| compound | case | method | remark | gallium-69 contact hyperfine constant [MHz] | dipolar hyperfine coupling T(⁶⁹Ga) (A∥ = A_iso + 2T) [MHz] |
|---|---|---|---|---|---|
| alpha-GaN | (Li_{i} + Cd_{Ga}) complex, charge +1, spin 1/2, about Cs symmetry, nucleus: Ga with 4 N at 1.94 Å, 1.94 Å from the atom with the most spin, mean of 2 alike | HSE | the isotropic part lacks core polarization | -100 | 2.23 |